compound; symmetry; case; theory; result
Na3Cl2Br; I4/mmm, No. 139; +3% biaxial strain in the (110) plane; PBEsol; "E_strain 5.554 meV atom⁻¹; mean in-plane normal stress in the tension-positive convention 1.436 GPa"
rutile SnO2; -; -1.2% biaxial strain in the (110) plane; r2SCAN+D3(BJ); "E_strain 6.258 meV atom⁻¹; mean in-plane normal stress in the tension-positive convention -7.141 GPa"
ordered CdS0.875Se0.125; P3m1, No. 156; +4.5% uniaxial strain along [1-100]; PBEsol+D3(BJ); "E_strain 7.323 meV atom⁻¹; uniaxial normal stress (compression negative) 2.206 GPa"
orthorhombic SiSe2; Ibam, No. 72; -1.5% biaxial strain in the (001) plane; CHGNet 0.3.0+D3(BJ) (machine-learned potential); "E_strain 0.942 meV atom⁻¹; mean in-plane normal stress in the tension-positive convention -0.419 GPa"